According to r2SCAN+rVV10, SF6 adsorbed on W(110), with half a layer of O in threefold hollows (2×1) (coverage 0.88 per nm², intact) (remark: at best metastable, as a reacted form is lower in r2SCAN+rVV10) has a shortest nonbonded distance from adsorbate F to surface W of 3.29 Å and a largest change in S-F bond length on adsorption of 0.010 Å.